Computed values

According to DFT-r2SCAN, In4Al2PSb5 [P3m1] (+1.5% biaxial strain in the (0001) plane) has a volume of 32.3 Å³/atom.